Calculated properties

Within r2SCAN, the recoil ejection of AlCl from the surface of initially bare Al(110), then modified (added Cl: 4.4 per nm²) (kick along the outward normal to the group fragment of 1 Al and 1 Cl as a whole with ligands that it shared with its neighbours, which has 7 Al-Al, 1 Al-Cl and 1 Cl-Al bonds to the surface and whose Al lies 2.12 Å below the highest atom, 0.90 nm² cell at 0 K) is found to have an average net atomic charge (Bader) per Al atom bonded to it before the recoil is applied of 0.16 e and an average net atomic charge (Bader) per Cl atom bonded to it before the recoil is applied of -0.86 e.